Computed values

Calculations on HfZrO4 (space group I4_1/a, #88) with DFT (PBE) yield a formation energy per atom of -3.5 eV per atom.
With MACE-MPA-0 (machine-learned potential), we obtain for Ni2AlSb (space group P4mm, #99) (-1.5% biaxial strain in the (100) plane) a mean atomic volume of 15 Å3/atom.
With DFT (PBEsol), we obtain for NbW (space group Cmmm, #65) (at 3 GPa) a density of electronic states g(E) within roughly 0.2 eV on either side of the Fermi level of 0.608 states/eV per atom.
Calculations on Cs2AgSbBr6 double perovskite (space group Fm-3m) with r2SCAN meta-GGA yield a formation energy per atom of -1.4 eV per atom.
With DFT (PBE), we obtain for FePt2Ni (space group P4/mmm) a mean atomic volume of 14 Å3/atom.
With MACE-MPA-0 (machine-learned potential), we obtain for HfGeO4 (space group Pmn21) a formation energy per atom of -2.6 eV per atom.
Calculations on AgCrS2 (space group P-3m1) with HSEsol yield a total magnetic moment per atom of 0.8 Bohr magnetons per atom.
With PET-OMAD-S (machine-learned potential), we obtain for FeZn13 (space group C2/m, #12) (+1.6% biaxial strain in the (001) plane, other dimensions held) a strain energy of 4.425 meV/atom and a mean in-plane normal stress in the tension-positive convention of 3.098 GPa.
With PW91, we obtain for a two-dimensional structure of MoReS4 a WF of 4.5 eV.
With PBE+D3(BJ), we obtain for NiSbTe4 (space group P2/m, #10) (+1.6% uniaxial strain along [100], other dimensions held) a density of electronic states g(E) within roughly 0.2 eV on either side of the Fermi level of 0.599 states/eV per atom.
Calculations on Cs2TiF6 (space group P-3m1, #164) (+2.4% uniaxial strain along [1-100]) with PET-OMat-S+D3(BJ) (machine-learned potential) yield a strain energy of 1.007 meV/atom and an axial stress under uniaxial loading (tensile positive) of 0.718 GPa.
Calculations on Ru6Ge2Si (space group P-6, #174) with DFT (PBEsol) yield a formation energy per atom of -0.1 eV per atom.
Calculations on RuCo3Si4 (space group R3) (-1.5% biaxial strain in the (0001) plane) with CHGNet 0.3.0 (machine-learned potential) yield a strain energy of 4.466 meV/atom and a mean in-plane normal stress in the tension-positive convention of -4.132 GPa.
With DFT (PBEsol), we obtain for AgAu2 (space group Immm, #71) (remark: without LO-TO splitting) a highest Γ-point phonon frequency of 143 cm^-1.
Calculations on NbWSSe3 (space group P3m1, #156) (+1% biaxial strain in the (0001) plane) with PBE+D3(BJ) yield a density of electronic states g(E) within roughly 0.2 eV on either side of the Fermi level of 0.496 states/eV per atom, a strain energy of 2.522 meV/atom and a mean in-plane normal stress in the tension-positive convention of 2.181 GPa.
With HSE06@PBE, we obtain for NaLuSe2 (space group R-3m, #166) a computed minimum direct energy gap of 3.812 eV.